triclinic NaIn(OH)₄ (space group #1) was studied in DFT (PBEsol), where its largest longitudinal piezoelectric stress constant equals 0.70 C m⁻² and its maximum piezoelectric coupling k² of a plate's thickness-extension mode equals 7.0 %. Within DFT (PBEsol), triclinic Li₃BiBrCl₅ (space group #1) is found to have a largest longitudinal piezoelectric stress constant of 0.65 C m⁻², a largest longitudinal piezoelectric strain constant d33* of 27.7 pC/N, a max. g33 over all orientations of 192.2 mV m/N, a maximum shear-mode piezoelectric charge constant among all cuts of 37.6 pC/N, a hydrostatic piezoelectric strain constant of 16.4 pC/N and a maximum piezoelectric coupling k² of a plate's thickness-extension mode of 8.7 %.